Calculated properties

r2SCAN, initial state alone predicts that Si<sub>7</sub>B<sub>6</sub>O<sub>23</sub> (space group Ima2) (element: O) has an average O 1s binding energy in the initial-state approximation of 526.03 eV and an initial-state ΔE<sub>B</sub> of O 1s (max − min over sites) of 0.25 eV. r2SCAN, initial state alone gives beryllium dihydroxide (space group P3<sub>1</sub>) (element: O) an average O 1s binding energy in the initial-state approximation of 526.30 eV and an initial-state ΔE<sub>B</sub> of O 1s (max − min over sites) of 0.39 eV.